Computed values

One Kr atom in Y₂Si₂O₇ glass (at one cell's bottleneck, in a ring of 4 Y, 3 Si and 7 O atoms, centred 0.24 Å from the nearest atom of the undisturbed glass, closest contact Kr to O 2.57 Å) was studied in r2SCAN+rVV10 (remark: a learned potential made the glass; bonds of the glass change; a lower path may be missing), where its length of the jump through the saddle point equals 2.0 Å, its largest shift in position of a glass atom from before to after the hop equals 1.1 Å, its single-hop migration barrier from the shallower site (coarser settings) equals 0.02 eV and its hopping barrier for that one jump from its deeper minimum, using coarser settings equals 0.25 eV.